Calculated properties

tetragonal ZnSr₂N₂ [No. 139], +1% biaxial strain in the (001) plane
functional: PET-MAD-S 1.6 (machine-learned potential)
remark: without LO-TO splitting
highest zone-center phonon: 681 cm-1

3C-SiC [F-43m], +1% uniaxial strain along [110]
functional: MEAM (force field)
energy relative to the unstrained cell: 1.069 meV/atom
uniaxial stress, positive in tension: 3.310 GPa

tetragonal WHfO₅ [No. 107], at 9 GPa
functional: PBE
change in volume: -6.987 %

GeY2Sb2Te7 [P3m1], +3% biaxial strain in the (0001) plane, other dimensions held
functional: LDA
energy relative to the unstrained cell: 16.33 meV/atom
mean in-plane stress, positive in tension: 2.666 GPa